First-principles data

NiBi2F8, substitutional Sn on the Bi site (Sn_Bi) in a sheet, 1 in 6 by r²SCAN (remark: not the ground state; doubtful) → ionization energy 6.6 eV
Ba2YS3, (10-10)-oriented slab, about 14 Å thick (on the ordered crystal's own axes), with Sr for the outermost Ba by GGA-PBEsol → mean distance to the nearest neighbour 2.849 Å, height between the outermost atoms 12.94 Å, distance from a replaced site to the nearest atom of the rest of the film 2.902 Å
Ti2Sn3S6Se4 (C2/m, No. 12) by HSE03 → calculated band gap 0.0 eV
ordered In0.5Ga0.5Se (Pmma, No. 51) by PET-MAD-S 1.6+D3(BJ) (machine-learned potential) (remark: without LO-TO splitting) → highest zone-center phonon frequency 288 cm-1
K2SrSnCl6 (R3, No. 146), neutral interstitial Li atom (Li_i), 30-atom cell by r²SCAN → largest shift of a host atom 1.373 Å
Ba2Al (I4/mmm, No. 139), substitutional Hg on the Al site (Hg_Al), 1 in 9 by r2SCAN+SOC → density of states within about 0.4 eV of the Fermi level 0.837 states/eV per atom
hexagonal LaH3O3 (P6_3/m, No. 176), (0001) slab, 7.6 Å film by GGA-PBEsol → ionization energy 5.9 eV
ZrTiFe2Ir2Al2 (P-4m2), Pt substituting for Fe, 1 in 8 by PET-OMat-S (machine-learned potential) → substitution energy -0.9 eV
ordered Hf3.5Zr0.5CN (C2, No. 5) by r²SCAN → mean distance from Zr to its 3 nearest neighbours 2.291 Å, mean distance from Hf to its 3 nearest neighbours 2.244 Å
Mg2YIn3 (Cmmm, No. 65) by PET-OMAD-S (machine-learned potential) → formation energy -0.3 eV/atom
ordered Ag2HgSnSe1.5S0.5Te2 (Cm, No. 8) by r²SCAN → calculated band gap 0.0 eV
InGa4AlP6 (C2, No. 5) by HISS → calculated widest gap near the Fermi level 2.533 eV, calculated gap between filled and empty levels 2.533 eV
Ba2PI (R-3m, No. 166), (11-20) slab, 7.0 Å film by HSE → surface energy 0.6 J/m2
MgCoNi2C (P4/mmm), neutral Co vacancy, 30-atom cell by GGA-PBEsol → mean outward shift of the defect site's first shell of neighbours -0.072 Å, largest shift of a host atom 0.235 Å
Si5C7 (Pm, No. 6), neutral vacant C site (Va_C) (site 5 of 7), 24-atom cell, Si-rich by r2SCAN+D4 → formation energy 1.9 eV
ordered Hf0.5Zr0.5Se0.5Te1.5 (Cm, No. 8) by r²SCAN (remark: doubtful: it includes the strain energy of another functional's geometry) → formation energy -1.2 eV/atom